Interstitial Ta in monoclinic HfO2 (P21/c) (net spin 1 μB at charge +2 and 0 μB at charge +1) was studied in r2SCAN (remark: such barriers missed their lab check, and real ones can be far lower), where its classical electron capture barrier at charge +2 from the configuration coordinate diagram equals 0.14 eV and its ΔE_b for e⁻ capture (Marcus), initial charge state +2 equals 0.10 eV.